DFT results

Within hybrid DFT (HSE06), C replacing N in h-BN is found to have a (+1/0) CTL above the VBM of 0.13 eV, a (+1/0) CTL below the CBM of 5.39 eV, a (0/-1) CTL above the VBM of 2.50 eV and a (0/-1) CTL below the CBM of 3.02 eV.